HSE06 hybrid DFT run on Cu2ZnIn2Se2S3 (Cm) finished: calculated E_gap = 1.07 eV
r2SCAN meta-GGA run on RbZnAlBr6 (P312) finished: heat of formation = -1.44 eV/atom
HSE06 hybrid DFT run on Y6InSnC2 (Fm-3m) finished: bulk modulus K = 86 GPa
HSE06 hybrid DFT run on Hf3Ru6In2Ga (Immm) finished: cell volume per atom = 16.0 Å^3/atom
r2SCAN meta-GGA run on Mg2BiS (R-3m) (remark: without LO-TO splitting) finished: highest-frequency Γ mode without LO–TO splitting = 321 cm-1
DFT (PBEsol) run on PbCO2Cl (C2/m), +1% biaxial strain in the (010) plane (remark: without LO-TO splitting) finished: highest-frequency Γ mode without LO–TO splitting = 1626 cm-1
HSE06 hybrid DFT run on MnHfH6 (R-3m) finished: density of states within about 0.2 eV of the Fermi energy = 0.049 states/eV per atom, spin polarisation of the electronic states near the Fermi level = -92.51 %, highest spin magnetic moment among all atomic sites = 0.940 μB
DFT (PBEsol) run on Ca2In3GaTe8 (Pm), (010) biaxial strain, ε = +1.2% finished: lowest q = 0 optical phonon frequency ν_opt (minus sign if imaginary) = 26.38 cm-1